Simulation summary

When the (100) surface of D022-TiGa3 (space group I4/mmm) (3.8 Å film) is calculated with PBEsol, the density of states within about 0.2 eV of the Fermi energy is 0.848 states/eV per atom.